Computed values

r2SCAN+rVV10 predicts that a Ge dangling bond back-bonded to three Ge atoms near the Al2O3/Ge(001) interface (0.7 Å into the Ge from interface 1, the upper (001) face of Ge against Al2O3, total charge 0, reaction: Ge• + NH3 → Ge-NH2 + H) (remark: one path at one site in one model; the bonds that change differ from those named; the released atom ends up bonded, not free; a carrier stays in the bands, so the reacting atoms have another charge; not checked against measurements) has a barrier for the forward reaction of 1.28 eV, an activation energy of the reverse reaction of 1.67 eV and a ΔE = E_final − E_initial of -0.39 eV.

r2SCAN meta-GGA predicts that V_O near the Al2O3/4H-SiC(0001) interface (0.5 Å into the amorphous Al2O3 from interface 2, the C face, (000-1), of 4H-SiC against Al2O3, total charge +1, reaction: H in the O vacancy → the vacancy + H on a nearby anion) (remark: one path at one site in one model; the reactants have a lower arrangement; not checked against measurements) has a barrier for the forward reaction of 2.34 eV.

HISS predicts that Ge_2O≡Ge dangling bond near the Ge(001)/HfO2 interface (0.4 Å into the Ge from interface 2, the lower (001) face of Ge against HfO2, total charge 0, reaction: Ge-H + H′2 → Ge-H′ + HH′) (remark: one path at one site in one model; an end point may not be fully relaxed; more than one step, with one saddle converged; the path dips below its start; not checked against measurements) has a barrier for the forward reaction of 0.68 eV.

RPBE gives a silicon dangling bond backed by two Si and one Ge near the interface of SiO2 on Si0.5Ge0.5(001) biaxially strained to Si (0.8 Å into the Si0.5Ge0.5 from interface 2, total charge 0, reaction: Si-H + HF → Si-F + H2) (remark: one path at one site in one model; the reactants have a lower arrangement; not checked against measurements) a barrier for the forward reaction of 1.27 eV and a ΔE = E_final − E_initial of -0.28 eV.

r2SCAN meta-GGA gives an O vacancy near the interface of GeO2 on Ge(001) (model 2) (1.5 Å into the Ge from interface 1, total charge 0, reaction: Ge-Ge + H2 → Ge-H + H-Ge) (remark: one path at one site in one model; not checked against measurements) a barrier for the forward reaction of 2.47 eV.

HSE06 hybrid DFT gives a silicon dangling bond with three oxygen back bonds near the interface between SiO2 and the polar surfaces of 4H-SiC (4.6 Å into the amorphous SiO2 from interface 1, the Si face, (0001), of 4H-SiC against SiO2, total charge 0, reaction: Si-H + H2S → Si-SH + H2) (remark: one path at one site in one model; an end point may not be fully relaxed; not checked against measurements) a barrier for the forward reaction of 2.00 eV.

r2SCAN+rVV10 predicts that an O dangling bond (backed by one Si) near the interface of SiO2 on Si(001) (model 3) (5.3 Å into the amorphous SiO2 from interface 1, total charge 0, reaction: O-H + H′2 → O-H′ + HH′) (remark: one path at one site in one model; the same calculation in HSE06 missed its lab check) has a barrier for the forward reaction of 2.74 eV.

r2SCAN meta-GGA predicts that a regular Si-Si bond near the interface of SiO2 on relaxed Si0.25Ge0.75(001) (0.7 Å into the Si0.25Ge0.75 from interface 2, total charge 0, reaction: Si-Si + HF → Si-F + H-Si) (remark: one path at one site in one model; an end point may not be fully relaxed; not checked against measurements) has a barrier for the forward reaction of 1.64 eV, an activation energy of the reverse reaction of 1.76 eV and a ΔE = E_final − E_initial of -0.12 eV.